Calculations on GaAlCaB<sub>2</sub>O<sub>7</sub> in R3c with GGA-PBEsol yield a ΔE<sub>mix</sub> vs. R-3c CaAl<sub>2</sub>B<sub>2</sub>O<sub>7</sub> and R-3c CaGa<sub>2</sub>B<sub>2</sub>O<sub>7</sub> of -1.501 meV/atom.

Calculations on Zr3TiSe8 in P-3m1 with r2SCAN+D3(BJ) yield a ΔE<sub>mix</sub> vs. P-3m1 TiSe<sub>2</sub> and P-3m1 ZrSe<sub>2</sub> of 14.75 meV/atom.

Calculations on Ir<sub>2</sub>O<sub>2</sub>F<sub>3</sub> in C2/c with r2SCAN+D3(BJ) yield a mean atomic volume of 11.2 Å3/atom.

With GGA-PBEsol, we obtain for a (110)-oriented film of CuNiCoTi (about 8 Å thick, with Ag for the outermost Cu) a mean nearest-neighbour (NN) spacing of 2.387 Å, a thickness between the outermost atoms of 7.443 Å and a substituent–host nearest-neighbor distance in the film of 2.577 Å.

Calculations on ScSbTe (010) in Pnma (6.1 Å film) with optB88-vdW (remark: doubtful: it includes the strain energy of another functional's geometry) yield a surface energy of 0.83 J/m^2.

With HSE, we obtain for Sc<sub>6</sub>P<sub>2</sub>As<sub>3</sub>Sb in C2/m an electronic DOS in a window of about ±0.4 eV centered on the Fermi energy of 0.094 states/eV per atom.

With mBEEF, we obtain for a neutral Ag-on-Au antisite in AuAg2Sn in P4/mmm (32-atom cell) an electronic DOS in a window of about ±0.4 eV centered on the Fermi energy of 0.292 states/eV per atom.

With r²SCAN, we obtain for Ga5Sb3Se3 in Pmm2 an orientationally averaged effective hole mass (harmonic average) of 0.205 m_e.

With r²SCAN, we obtain for SnAgMg (110) in F-43m (9.1 Å film) a workfunction of 4.39 eV.

With r²SCAN, we obtain for Zn<sub>3</sub>Cd<sub>2</sub>S<sub>4</sub>Se (100) in Imm2 (5.9 Å film) a CBM depth below vacuum of 3.76 eV.

Calculations on Sn<sub>2</sub>Ir<sub>2</sub>Ba in I4/mmm with optB88-vdW (remark: doubtful: it includes the strain energy of another functional's geometry) yield a formation energy from the elements of -0.38 eV per atom.

Calculations on Cu<sub>In</sub> in spinel In<sub>2</sub>CdO<sub>4</sub> in Fd-3m (1 in 8) with GGA-PBEsol yield an energy of substitution of 3.60 eV.